Calculated properties

substitutional Ag at the Ru site 4.2 Å below the Al/Ru-terminated RuAl(110) surface by rev-vdW-DF2 => height of Ag above the clean surface's top atoms -4.20 Å, displacement of Ag from the lattice site 0.02 Å, distance from Ag to the nearest Al 2.67 Å, distance from Ag to the nearest Ru 2.94 Å, Bader charge of Ag -1.02 e, largest displacement of a host atom 0.14 Å